Calculated properties

amorphous In-Ga-Zn-O (In:Ga:Zn = 2:3:1), O atom (neighbours Ga at 1.94 Å (which has 6 O), Ga at 1.97 Å (5 O), In at 2.06 Å (5 O); 2.81 Å from the defect) at an O vacancy (charge 0; the missing O was bonded to 2 In and 1 Ga; nearest metals In at 2.2 Å, In at 2.3 Å, Ga at 2.9 Å, In at 3.0 Å and Zn at 3.4 Å) | r2SCAN with half a core hole (remark: such values missed their lab check; a learned potential made the glass; it may ionize in a larger cell) | defect-induced shift of the same atom's O K-edge onset -1.14 eV | defect-induced shift of the same atom's O K-edge absorption centroid -0.33 eV
amorphous In-Ga-Zn-O (In:Ga:Zn = 1:4:1), O atom (bonded to 3 Ga; 3.35 Å from the defect) at interstitial H (charge -1; as H on metal; nearest metals Ga at 1.6 Å, Ga at 1.8 Å, Zn at 2.8 Å, Ga at 3.1 Å and In at 3.2 Å) | r2SCAN (remark: not checked against measurements; a learned potential made the glass; usually not the lowest form at this charge; without the cell's charged background, about 0.2 eV higher per unit of positive charge; with the core hole its sign may differ) | initial-state O 1s core-level binding energy shift relative to the O average in the defect-free film 0.39 eV | O 1s binding energy shift in the initial-state approximation, relative to the same atom without the defect -0.50 eV
Dy2O3 (Ia-3), Co on Dy's site, on the 8a site with 6 O neighbours at a mean 2.28 Å, in the growth that favours it most, with chemical potentials relative to the elements of -1.86 eV for Co and -7.83 eV for Dy | r2SCAN with HSE06 band edges (remark: the guest's 4f shell is frozen; not checked against measurements) | E_form at the VBM (q = +2) -0.20 eV | E_form at the VBM (q = +1) 0.53 eV | E_form at the VBM (q = 0) 2.01 eV | E_form at the VBM (q = -1) 4.43 eV | E_form at the VBM (q = -2) 9.39 eV | E_form at the VBM (q = -3) 14.93 eV
Hf0.5Zr0.5O2/SiO2 on Si(001), Hf atom (bonded to 5 O at 1.91 to 2.21 Å and 1 H at 2.35 Å; bonded to the added H; 2.9 Å into the amorphous Hf0.5Zr0.5O2 from the SiO2/Hf0.5Zr0.5O2 interface nearest the channel's lower face) at interstitial H (charge -1; 4.7 Å into the amorphous Hf0.5Zr0.5O2 from the SiO2/Hf0.5Zr0.5O2 interface nearest the channel's lower face) in a stack | PBEsol ΔSCF on HSE06 geometries (remark: atoms' shifts narrowly missed their lab check; one small model of the interface; a final state kept from drawing electrons into an empty level; the frozen core made Hf's shifts 21% too large in test molecules) | Hf 4f core-level shift with respect to the mean binding energy in the interior of a-Hf0.5Zr0.5O2 without the defect -0.07 eV | initial-state component of the Hf 4f binding-energy shift, referenced to the average peak position inside the pristine a-Hf0.5Zr0.5O2 -0.15 eV | screening contribution to the Hf 4f binding-energy shift with respect to the average inside the a-Hf0.5Zr0.5O2 without the defect 0.08 eV
scission of surface-bound CCHCHCHCCC into surface-bound CCHCHCHC and C2 on the Al/Ru termination of RuAl(110) | optB88-vdW//rev-vdW-DF2 (remark: not checked against measurements) | reaction energy with each species adsorbed separately -0.27 eV
aqueous conversion of [Co(C2O4)(OH)(H2O)3] (octahedral, singlet, ligand bound by 2 carboxyl O) to [Co(C2O4)(OH)(H2O)3] (octahedral, quintet, ligand bound by 2 carboxyl O), ligand, in any protonation state: oxalate | PBE0-D3(BJ)/SMD//B3LYP-D4 with no outer waters (remark: not checked against measurements) | standard free energy change ΔG° at 25 °C -7.0 kJ mol⁻¹
bilayer of GaSe-type Ga2SeTe (Te-Ga-Ga-Se from the bottom) on SnSe2 sliding from AbC AbbA to AbC BccB stacking, stacking notation starts at the bottom, capitals mark anions, common in-plane lattice imposed on the layers | r2SCAN+rVV10 (remark: not checked against measurements) | lattice parameter a 3.866 Å | in-plane biaxial strain of the SnSe2 layer 1.31 % | biaxial strain of the GaSe-type Ga2SeTe (Te-Ga-Ga-Se from the bottom) layer -1.25 % | magnitude of the electrostatic potential step across a lone GaSe-type Ga2SeTe layer on this lattice 0.339 V
Zr2Al2O7 in the amorphous state, reaction Al-O + HCl → Al-Cl + H-O of one molecule with one Al-O bond, at one 2.08 Å bond picked as typical, with the attacked Al bonded to 5 O, and the leaving O to 2 Al and 2 Zr at angles of 91°, 94° and 109° to the bond, before the molecule comes | r2SCAN+rVV10 (remark: a learned potential made the glass) | QTAIM charge of the attacked Al center 2.49 e | Bader charge q(O) of the leaving atom -1.51 e
P-for-Ru substitution in amorphous Ru46W28N26, mean value over the sites sampled | RPBE on r2SCAN geometries (remark: not checked against measurements; a learned potential made the glass; only 1 site gave a value; sites were chosen for an easy hop of the host's atom) | Em into a neighbouring V_Ru 0.60 eV
gaseous FeCl(CO)2, name: dicarbonylchloroiron | binary-encounter-Bethe (BEB) theory on G0W0 levels//ωB97X-D3(BJ) (remark: not checked against measurements; a ground state's spin is unsure) | total electron ionization (EI) cross-section maximum 13.2 Å² | electron impact energy at maximum σ_ion 89 eV
solid C12H24B3N3 (SMILES C1CCN2B(C1)N1CCCCB1N1CCCCB21), molecular solid with C2/c symmetry, 4-formula-unit primitive cell, idealized ordered version of a disordered crystal | r2SCAN-D4//rev-vdW-DF2 (remark: the same calculation in rev-vdW-DF2 missed its lab check on differences between like compounds) | sublimation energy at 0 K without ZPE 108.6 kJ mol⁻¹ | subl. enthalpy (298 K, ΔE_static − 2RT approximation) 103.6 kJ mol⁻¹ | change in D4 dispersion energy on sublimation (static, gas minus crystal) 77.3 kJ mol⁻¹
H_i in the interfacial region of Si2N2O on Si(001), 0.4 Å into the amorphous Si2N2O from interface 2, bonded to 1 N at charge +1, bonded to 1 N at charge -1, Fermi level at the VBM of Si, against H2 molecules | HISS (remark: one site in one model; not checked against measurements) | ΔHf (q = +1) -1.46 eV